| formula | symmetry | functional | result |
|---|---|---|---|
| Na2NiTiO4 | P2/m | r2SCAN | wavenumber of the lowest optical phonon at the Γ point -97 cm^-1 |
| Rb2TiAs2 | Ibam | r²SCAN+rVV10 | wavenumber of the lowest optical phonon at the Γ point 56 cm^-1; highest optical phonon frequency for q → 0 including the nonanalytic term 374 cm^-1 |
| triclinic ordered W0.5Mo0.5S4 | P1 | r²SCAN+rVV10 | wavenumber of the lowest optical phonon at the Γ point 17 cm^-1; highest optical phonon frequency for q → 0 including the nonanalytic term 478 cm^-1; largest eigenvalue of the static dielectric tensor 8.7 |
| monoclinic InSb2S4Cl | C2/m | r²SCAN+rVV10 | wavenumber of the lowest optical phonon at the Γ point 36 cm^-1; highest optical phonon frequency for q → 0 including the nonanalytic term 344 cm^-1; mean wavenumber of the polar vibrational modes 106 cm^-1 |
| rhombohedral Nd14Cu2P6S7 | R-3m | r2SCAN | wavenumber of the lowest optical phonon at the Γ point 12 cm^-1; maximum zone-center phonon frequency without the nonanalytic correction 302 cm^-1 |
| rhombohedral MgIn3AsSe4 | R3m | r²SCAN+rVV10 | wavenumber of the lowest optical phonon at the Γ point 37 cm^-1; highest optical phonon frequency for q → 0 including the nonanalytic term 310 cm^-1; largest eigenvalue of the static dielectric tensor 9.0 |
| orthorhombic Sc7O2N5 | Immm | r2SCAN | wavenumber of the lowest optical phonon at the Γ point 141 cm^-1; maximum zone-center phonon frequency without the nonanalytic correction 573 cm^-1 |
| rhombohedral calcium iron titanium oxide (CaFe3Ti4O12) | R3 | r²SCAN+U | wavenumber of the lowest optical phonon at the Γ point 56 cm^-1 |